According to optB88-vdW//r2SCAN+rVV10, the reaction Hf(OiPr)4 → C12H27HfO4* + H* (by C-H scission, on the surface's metal atoms; Hf(OiPr)4 = tetraisopropoxohafnium) on pristine TiN(100) (1.78 nm² supercell) (remark: not checked against measurements) has a ΔE, separated reactants → adsorbed products of -2.98 eV.
According to GGA-PBEsol, the band of the symmetric C-H stretch of CH3 bonded to Ga (2 modes per cell) at the reacting site after the step O-H* + GaMe3 → O-GaMe2* + CH4 on OH-terminated α-cristobalite SiO2(101) with 4.9 single Si-OH groups per nm² (cell area 1.6 nm²) (remark: not checked against measurements; the product may have lower forms) has an integrated IR absorption intensity per cell, polarised along the surface normal of 1.9 km/mol.
According to GGA-PBEsol, yttrium- and fluorine-doped TiO2 anatase (2 Y in place of titanium and 2 F in place of oxygen in 8 formula units) (energetically most favorable arrangement found, stress-free cell (P-1), referred to ideal anatase axes with a ≤ b, mechanically clamped single-domain response at 0 K) (remark: the same calculation in r2SCAN+rVV10 missed its lab check; the anatase cell is partly reconstructed) has a lowest principal static dielectric constant of 23.9, an intermediate principal static dielectric constant of 39.2 and a largest principal component of the total (electronic + ionic) static dielectric tensor of 64.7.
At the r2SCAN + Boltzmann transport with a constant mean free path level, cubic MgAg2Cd (No. 225) (structure optimized with r2SCAN) (remark: this method missed its lab check) shows an initial slope dρ_H/dB of the ordinary Hall resistivity at 295 K (negative if electron-like) of 0.598 ×10⁻¹⁰ m³/C.